Calculated properties

lone Ir adatom on 1.5% biaxially compressed Au(111) by transition-state theory on r2SCAN+rVV10 (remark: not checked against measurements; functionals disagree on its spin; only a scale, as the barrier is under 3 kT) → rate per path of hopping in the easiest direction (100 °C) 1.2e+11 s⁻¹, rate per path of hopping in the easiest direction (250 °C) 2.6e+11 s⁻¹, rate per path of hopping in the easiest direction (400 °C) 4.2e+11 s⁻¹
Mo(110) with O occupying threefold hollows at half-monolayer coverage, (2×1), band of the in-plane vibration of H bonded to three Mo (mixed with the up-and-down vibration of H bonded to three Mo; the higher in wavenumber of 2 such; one mode per cell) at the reacting site after the step H2S → SH* + H* (H2S dissociates at a bond to H), supercell cross-section 1.1 nm² by rev-vdW-DF2 (remark: such values missed their lab check in r2SCAN+rVV10; the product may have lower forms) → harmonic wavenumber 827 cm-1